First-principles data

Task: estimate the optB88-vdW//rev-vdW-DF2 result for CH3C adsorbed on Ni-terminated δ-Ni2Si(100) (axes b < a < c) (1.05 nm² of surface per periodic cell) (remark: not checked against measurements; the surface itself rearranges; lies above a mixture of thinner and denser layers in rev-vdW-DF2).
Answer: mean energy of formation per adsorbate from CH4(g) and H2(g) at 5.7 per nm² 2.42 eV

Q: What does r2SCAN+rVV10 give for the ligand transfer F* + SiHCl(CH3)2 → Cl* + SiHF(CH3)2, which hands Cl to a top Ga atom (originally bonded to 3 F and 2 O) on F-terminated β-Ga2O3(010) (11.6 F/nm²) (simulation cell with a 1.37 nm² cross-section parallel to the surface) (remark: the surface is metastable, as it has a lower form)?
A: The q_Bader(Ga, reacting atom) at the TS is 2.04 e, the q_Bader(F, reacting atom) at the TS is -0.84 e, the q_Bader(Si, reacting atom) at the TS is 2.91 e and the q_Bader(Cl, reacting atom) at the TS is -0.59 e.

Task: estimate the r2SCAN+rVV10 result for Y,Ce-codoped polar orthorhombic (Pca2_1) Hf0.5Zr0.5O2 with Y on 12.5% and Ce on 6.25% of the cation sites and compensating vacancies on 3.12% of the O sites (σ = 0, Hf13Zr13Y4Ce2O62 SQS (one configuration), monodomain, direction 1 = longest axis, direction 3 = +P defined from the fluorite structure) (remark: the polar phase is strongly distorted; a more distorted form of the stress-free polar phase is lower).
Answer: clamped-ion component C33 of the elastic tensor 430 GPa

Q: What does r2SCAN meta-GGA give for wurtzite AlN with Li on 4.17% of the cation sites and Hf on 8.33% of the cation sites (stress-free, one quasi-random Al42Hf4Li2N48 cell, single domain) (remark: not checked against measurements)?
A: The 33 component of the piezoelectric stress tensor e is 1.76 C/m², the 31 component of the piezoelectric stress tensor e is -0.61 C/m², the 15 component of the piezoelectric stress tensor e is -0.29 C/m² and the e31,eff of a substrate-clamped thin film is -1.25 C/m².

Q: What does r2SCAN + dilute-defect thermodynamics give for a Lu monovacancy (V_Lu) in orthorhombic lutetium monosilicide (Cmcm) (remark: not checked against measurements)?
A: The effective defect formation energy in the stoichiometric compound at low temperature is 2.11 eV.

Task: estimate the scalar-relativistic ωB97M-V result for an isolated pair of neutral Co and Zn atoms (lowest electronic state found, relative to the separate atoms) (remark: not checked against measurements).
Answer: pair potential V(r) at r = 2 Å 0.813 eV and pair potential V(r) at r = 2.2 Å 0.191 eV

Q: What does r2SCAN meta-GGA give for a Zn atom (bonded to 4 O; to 5 O without the defect; 3.48 Å from the defect) at an O vacancy holding one H (charge +1; as H on metal; the missing O was bonded to 1 In, 1 Ga and 2 Zn; nearest metals Ga at 1.9 Å, Zn at 2.3 Å, Zn at 2.4 Å, In at 2.5 Å and Zn at 3.2 Å) in amorphous InGaZnO4 (remark: not checked against measurements; a learned potential made the glass; without the cell's charged background, about 0.2 eV higher per unit of positive charge; with the core hole its sign may differ)?
A: The initial-state contribution to the Zn 1s binding energy shift from the average over Zn atoms in the defect-free film is -0.02 eV and the initial-state contribution to the Zn 1s binding energy shift, referenced to the same atom with no defect present is 0.11 eV.

Q: What does harmonic transition-state theory on rev-vdW-DF2 give for *RuH2(PF3)4 + *H → *RuH(PF3)4 + *H2 on Ru(0001) (remark: this method missed its lab check on barriers; an adsorbed state has a lower form, perhaps behind a barrier; only an estimate, as no saddle converged)?
A: The lg(kf/s⁻¹) at 200 °C, site-normalised, unit coverages is 13.0, the lg(kf/s⁻¹) at 300 °C, site-normalised, unit coverages is 13.1 and the lg(kf/s⁻¹) at 400 °C, site-normalised, unit coverages is 13.1.

Q: What does r2SCAN meta-GGA give for the Si-C pair (Si_Hf–C_O) in baddeleyite-type hafnium(IV) oxide (charge +3, at a 3-fold site of O, C1 symmetry, atom: the defect's C, with 2 O, 1 Si and 1 Hf as neighbours)?
A: The highest single-atom vibrational wavenumber with all other atoms frozen is 1056 cm-1, the middle principal Einstein frequency of the atom with the rest of the lattice held fixed is 899 cm-1 and the ν̃_E (softest axis, all other atoms fixed) is 585 cm-1.

Task: estimate the LC-ωPBE-D3(BJ)/SMD//B3LYP-D4 with no outer waters result for the aqueous conversion of [Ce(OH)2(H2O)5]⁺ (distorted capped trigonal prismatic, doublet) to [Ce(OH)2(H2O)3]⁺ (square pyramidal, doublet) (balanced with H2O(l)) (remark: not checked against measurements).
Answer: ΔG⦵ at 25 °C -7.5 kJ mol⁻¹

Task: estimate the r2SCAN meta-GGA result for polar orthorhombic (Pca21) ZrO2 with Y on 12.5% of the cation sites, Ce on 6.25% of the cation sites and compensating vacancies on 3.12% of the O sites (stress-free, one quasi-random Zr26Y4Ce2O62 cell) (remark: the polar phase is strongly distorted).
Answer: tr(ε^S)/3 (static, relative) 29.1, long-axis (a) static dielectric constant, strain-clamped 23.4, ε22^S (static) 28.5 and static dielectric constant parallel to the polarization axis c at constant strain 35.3

Q: What does r2SCAN+rVV10 give for polar orthorhombic (Pca2_1) HfO2, Si on 3.12% of cation sites, uncompensated O vacancies on 1.56% of O sites (σ = 0, Hf31SiO63 SQS (one configuration), monodomain, direction 1 = longest axis, direction 3 = +P defined from the fluorite structure) (remark: not checked against measurements)?
A: The 33 component of the piezoelectric stress tensor e is -1.51 C/m², the 31 component of the piezoelectric stress tensor e is -1.52 C/m², the 32 component of the piezoelectric stress tensor e is -1.26 C/m², the 15 component of the piezoelectric stress tensor e is -0.27 C/m² and the 24 component of the piezoelectric stress tensor e is 0.80 C/m².

Q: What does optB88-vdW//r2SCAN+rVV10 give for the reaction Ru(tmm)(CO)3 → Ru(tmm)(CO)2* + CO* (Ru(tmm)(CO)3 = tricarbonyl(trimethylenemethane)ruthenium) at a full inhibitor layer of butanethiol (bound by BuSH → C4H9S* + H*; 5.1 per nm²), less one molecule per cell, on clean C54-TiSi2(001) surface (cell footprint 1.57 nm²) (remark: not checked against measurements; the slab has a lower form)?
A: The reaction energy with the products still adsorbed, referenced to the separated reactants is 0.21 eV.

Task: estimate the DFT (PBEsol) result for ZB indium monophosphide.
Answer: In self-force constant (same in all directions) 8.9 eV/Å²

Task: estimate the r2SCAN+rVV10//rev-vdW-DF2 result for the reaction MoH(Cp)* → MoH* + (Cp)* on Si-terminated hexagonal MoSi2(10-11) (remark: the same calculation in rev-vdW-DF2 missed its lab check; the saddle has no imaginary mode on a rigid slab).
Answer: energy barrier for the surface reaction from the adsorbed initial state 2.94 eV

Task: estimate the LAK on r2SCAN geometries result for an In atom (bonded to 6 O; 3.86 Å from the defect) at interstitial H (charge +1; as a hydroxyl; nearest metals Ga at 2.4 Å, Ga at 2.4 Å, In at 2.9 Å, In at 3.1 Å and Ga at 3.1 Å) in amorphous phase of In-Ga-Zn-O with 2:2:1 cation stoichiometry (remark: such values missed their lab check, which had only other elements; a learned potential made the glass).
Answer: ¹¹⁵In C_Q 122 MHz